First-principles data

Task: estimate the PBEsol result for Mg4LaAl3 (P4/mmm).
Answer: minimum optical phonon frequency ω_min at the Γ point (imaginary modes negative) 86.19 cm^-1

Task: estimate the r2SCAN result for MnFe2MgN (P4/mmm) (+2% biaxial strain in (001), no Poisson relaxation) (remark: doubtful: it relaxed to a cell whose proportions differ from the given one's by over 8%).
Answer: electronic density of states near the Fermi level (within about 0.2 eV) 0.509 states/eV per atom, spin polarisation of the electronic states near the Fermi level -77.01 %, highest spin magnetic moment among all atomic sites 3.301 μ_B, orbital moment m_orb of the most strongly magnetic element 0.039 μ_B, energy relative to the unstrained structure 12.02 meV/atom and average in-plane stress (σ_xx + σ_yy)/2 (tensile > 0) 7.353 GPa

Q: What does PET-MAD-S 1.6 (machine-learned potential) give for Rb2PdH6 (Fm-3m)?
A: The formation enthalpy is -0.25 eV atom⁻¹.

Q: What does HSE06 give for Ir3Rh3Pt2Al8 (Fmm2) (ordered, space group Fmm2, 71% unlike pairs) (remark: doubtful: it includes the strain energy of another functional's geometry)?
A: The ΔE relative to the Fmm2 ordered structure (57% unlike pairs) is -5.263 meV/atom.

Task: estimate the SevenNet-l3i5 (machine-learned potential) result for Ti5Mo4Fe (P4/mmm).
Answer: average volume per atom 15.3 A^3/atom

Q: What does MACE-MPA-0 (machine-learned potential) give for InAl3BAs5 (R3m)?
A: The G_VRH is 28.86 GPa, the polycrystalline Young's modulus (Hill) is 76.43 GPa, the C11 is 117.7 GPa, the C12 is 55.94 GPa, the C13 is 42.58 GPa and the C33 is 134.9 GPa.

Task: estimate the MACE-MPA-0 (machine-learned potential) result for Ce2CuO4 (I4/mmm) (remark: without LO-TO splitting).
Answer: highest-frequency Γ mode without LO–TO splitting 491 cm^-1

Task: estimate the LDA result for CoWAs2 (P6_3/mmc).
Answer: average volume per atom 14.4 A^3/atom